Compound & Space group & Method & Result \\
\hline
AgGaZn$_{4}$ & C2/c & r2SCAN & 4d-projected local density of states at the Fermi level per eV per silver atom 0.046; 3d-projected local density of states at the Fermi level per eV per zinc atom 0.006; 4s-projected local density of states at the Fermi level per eV per gallium atom 0.079; 4p-projected local density of states at the Fermi level per eV per gallium atom 0.34 \\
B$_{2}$LaN$_{3}$Ni$_{2}$Y$_{2}$ & I4/mmm & r2SCAN & 5d-projected local density of states at the Fermi level per eV per lanthanum atom 0.20; 4f-projected local density of states at the Fermi level per eV per lanthanum atom 0.038; 4d-projected local density of states at the Fermi level per eV per yttrium atom 0.40; 3d-projected local density of states at the Fermi level per eV per nickel atom 0.44; 2p-projected local density of states at the Fermi level per eV per boron atom 0.23; 2p-projected local density of states at the Fermi level per eV per nitrogen atom 0.099 \\
AuPt$_{2}$Zn$_{6}$ & Immm & r2SCAN & 5d-projected local density of states at the Fermi level per eV per platinum atom 0.16; 5d-projected local density of states at the Fermi level per eV per gold atom 0.043; 3d-projected local density of states at the Fermi level per eV per zinc atom 0.008 \\
La8PtAg2 & C2/m & r2SCAN & 5d-projected local density of states at the Fermi level per eV per lanthanum atom 0.82; 4f-projected local density of states at the Fermi level per eV per lanthanum atom 0.099; 5d-projected local density of states at the Fermi level per eV per platinum atom 0.17; 4d-projected local density of states at the Fermi level per eV per silver atom 0.040 \\
PdPt$_{4}$Ti & Cmmm & r2SCAN & 3d-projected local density of states at the Fermi level per eV per titanium atom 0.47; 4d-projected local density of states at the Fermi level per eV per palladium atom 0.63; 5d-projected local density of states at the Fermi level per eV per platinum atom 0.62 \\
AuSi$_{3}$Sr & I4mm & r2SCAN & 4d-projected local density of states at the Fermi level per eV per strontium atom 0.12; 5d-projected local density of states at the Fermi level per eV per gold atom 0.066; 3p-projected local density of states at the Fermi level per eV per silicon atom 0.25 \\
Au$_{2}$In$_{3}$Sc$_{3}$ & P$\bar{6}$2m & r2SCAN & 3d-projected local density of states at the Fermi level per eV per scandium atom 0.75; 5d-projected local density of states at the Fermi level per eV per gold atom 0.074; 5s-projected local density of states at the Fermi level per eV per indium atom 0.044; 5p-projected local density of states at the Fermi level per eV per indium atom 0.30 \\
Au$_{4}$Ba$_{2}$CuGa$_{3}$ & P$\bar{4}$m2 & r2SCAN & 5d-projected local density of states at the Fermi level per eV per barium atom 0.62; 3d-projected local density of states at the Fermi level per eV per copper atom 0.095; 5d-projected local density of states at the Fermi level per eV per gold atom 0.10; 4s-projected local density of states at the Fermi level per eV per gallium atom 0.057; 4p-projected local density of states at the Fermi level per eV per gallium atom 0.88 \\
ScAlGe & Pnma & r2SCAN & 3d-projected local density of states at the Fermi level per eV per scandium atom 0.53; 3p-projected local density of states at the Fermi level per eV per aluminum atom 0.14; 4s-projected local density of states at the Fermi level per eV per germanium atom 0.035; 4p-projected local density of states at the Fermi level per eV per germanium atom 0.14 \\
PtRhW$_{2}$ & Cmmm & r2SCAN & 5d-projected local density of states at the Fermi level per eV per tungsten atom 0.72; 4d-projected local density of states at the Fermi level per eV per rhodium atom 0.42; 5d-projected local density of states at the Fermi level per eV per platinum atom 0.30 \\
La8PdIn2 & Immm & r2SCAN & 5d-projected local density of states at the Fermi level per eV per lanthanum atom 1.17; 4f-projected local density of states at the Fermi level per eV per lanthanum atom 0.12; 4d-projected local density of states at the Fermi level per eV per palladium atom 0.20; 5s-projected local density of states at the Fermi level per eV per indium atom 0.026; 5p-projected local density of states at the Fermi level per eV per indium atom 0.19 \\
Mg$_{6}$RuZn$_{12}$ & R$\bar{3}$ & r2SCAN & 4d-projected local density of states at the Fermi level per eV per ruthenium atom 0.63; 3d-projected local density of states at the Fermi level per eV per zinc atom 0.005 \\
Cr$_{2}$GeN & R$\bar{3}$m & r2SCAN & 3d-projected local density of states at the Fermi level per eV per chromium atom 0.75; 4s-projected local density of states at the Fermi level per eV per germanium atom 0.046; 4p-projected local density of states at the Fermi level per eV per germanium atom 0.22; 2p-projected local density of states at the Fermi level per eV per nitrogen atom 0.097 \\
CaCu$_{9}$Mg$_{2}$ & R$\bar{3}$m & r2SCAN & 3d-projected local density of states at the Fermi level per eV per calcium atom 0.32; 3d-projected local density of states at the Fermi level per eV per copper atom 0.076 \\
Mn$_{4}$Nb$_{3}$Ti & P4/mmm & r2SCAN & 3d-projected local density of states at the Fermi level per eV per titanium atom 0.18; 4d-projected local density of states at the Fermi level per eV per niobium atom 0.16; 3d-projected local density of states at the Fermi level per eV per manganese atom 0.63 \\
Bi$_{2}$MoS & C2/m & r2SCAN+rVV10 & 4d-projected local density of states at the Fermi level per eV per molybdenum atom 0.44; 6s-projected local density of states at the Fermi level per eV per bismuth atom 0.026; 6p-projected local density of states at the Fermi level per eV per bismuth atom 0.22; 3p-projected local density of states at the Fermi level per eV per sulfur atom 0.053 \\
BiYZr & I4/mmm & r2SCAN+rVV10 & 4d-projected local density of states at the Fermi level per eV per yttrium atom 1.06; 4d-projected local density of states at the Fermi level per eV per zirconium atom 0.99; 6s-projected local density of states at the Fermi level per eV per bismuth atom 0.008; 6p-projected local density of states at the Fermi level per eV per bismuth atom 0.077 \\
NiRhTa$_{6}$ & Pm$\bar{3}$ & r2SCAN & 5d-projected local density of states at the Fermi level per eV per tantalum atom 0.52; 3d-projected local density of states at the Fermi level per eV per nickel atom 1.01; 4d-projected local density of states at the Fermi level per eV per rhodium atom 0.32 \\
Al$_{5}$TaTi$_{4}$ & P4/mmm & r2SCAN & 3d-projected local density of states at the Fermi level per eV per titanium atom 1.24; 5d-projected local density of states at the Fermi level per eV per tantalum atom 0.62; 3p-projected local density of states at the Fermi level per eV per aluminum atom 0.17 \\
Ge$_{2}$Pt & Pnnm & r2SCAN & 5d-projected local density of states at the Fermi level per eV per platinum atom 0.22; 4s-projected local density of states at the Fermi level per eV per germanium atom 0.033; 4p-projected local density of states at the Fermi level per eV per germanium atom 0.34 \\
ScZr2NbO & P4/mmm & r2SCAN & 3d-projected local density of states at the Fermi level per eV per scandium atom 0.37; 4d-projected local density of states at the Fermi level per eV per zirconium atom 0.60; 4d-projected local density of states at the Fermi level per eV per niobium atom 1.00; 2p-projected local density of states at the Fermi level per eV per oxygen atom 0.016 \\
SrMgRhZn2 & P4/mmm & r2SCAN & 4d-projected local density of states at the Fermi level per eV per strontium atom 0.72; 4d-projected local density of states at the Fermi level per eV per rhodium atom 0.18; 3d-projected local density of states at the Fermi level per eV per zinc atom 0.007 \\
Bi$_{5}$GaPd$_{4}$ & C2/m & r2SCAN & 4d-projected local density of states at the Fermi level per eV per palladium atom 0.20; 4s-projected local density of states at the Fermi level per eV per gallium atom 0.10; 4p-projected local density of states at the Fermi level per eV per gallium atom 0.25; 6s-projected local density of states at the Fermi level per eV per bismuth atom 0.035; 6p-projected local density of states at the Fermi level per eV per bismuth atom 0.46 \\
TaVW$_{6}$ & P4/mmm & r2SCAN & 5d-projected local density of states at the Fermi level per eV per tantalum atom 0.24; 3d-projected local density of states at the Fermi level per eV per vanadium atom 0.39; 5d-projected local density of states at the Fermi level per eV per tungsten atom 0.28 \\